Computed values

ZrHfS3Te [P3m1] was studied in rVV10, where its elastic stiffness c33 equals 38.62 GPa, its elastic stiffness c44 equals 6.02 GPa and its Poisson's ratio (Hill) equals 0.285.

WNb2TiN4 [Pmm2] was studied in GGA-PBEsol, where its bulk elastic modulus equals 346 GPa.

Cu2TiMg [Fm-3m] was studied in LDA, where its mean atomic volume equals 13.6 Å3/atom.

Cr8MgGa [P-1] was studied in HSE, where its E_form equals 1.00 eV per atom.

HgCdSn2Se4 [C2/m] was studied in HSE (remark: doubtful: the result may owe much to the strain of another method's geometry), where its computed lowest direct bandgap equals 0.876 eV.

Within GGA-PBEsol, NiNb2Si2 [Immm] is found to have a DOS near EF (about ±0.2 eV) of 0.295 states/eV per atom, a polycrystalline shear modulus in the Voigt-Reuss-Hill approximation of 134.1 GPa, an E_VRH of 333.2 GPa, an isotropically averaged Drude plasma energy of 2.705 eV, a direction-averaged resistivity scaling figure of merit (ρ0λ) of 26.41 10⁻¹⁶ Ω m² and a Poisson's ratio (Hill) of 0.242.

RbHS [Cmcm] was studied in RS-DDH, where its computed lowest direct bandgap equals 5.666 eV.

ZnCdMgO3 [P-3m1] (-1% uniaxial strain along [0001]) was studied in r²SCAN, where its lowest optical-branch frequency at the BZ center (negative for an imaginary mode) equals 61.73 cm-1, its direction-averaged optical dielectric constant equals 4.424 and its zero-frequency electronic refractive index (directional average) equals 2.103.

ordered In0.6Ga0.4P0.6As0.4 [Imm2] (-1% biaxial strain in the (001) plane) was studied in MACE-MPA-0+D3(BJ) (machine-learned potential), where its strain energy Es equals 1.283 meV atom⁻¹ and its mean biaxial stress (tension positive) equals -0.850 GPa.

Cs2CaCdSb2 [P-4m2] was studied in PET-OMAD-S (machine-learned potential), where its polycrystalline shear modulus in the Voigt-Reuss-Hill approximation equals 9.85 GPa, its E_VRH equals 25.06 GPa, its elastic stiffness c11 equals 36.40 GPa, its elastic stiffness c12 equals 9.01 GPa, its elastic stiffness c13 equals 12.31 GPa and its elastic stiffness c33 equals 26.12 GPa.

Al2ZnS4 [P-42m] was studied in HSE, where its E_form equals -1.15 eV per atom.

Within vdW-DF3-opt2, TaCa2RbO5 [Immm] is found to have a computed Eg of 3.17 eV.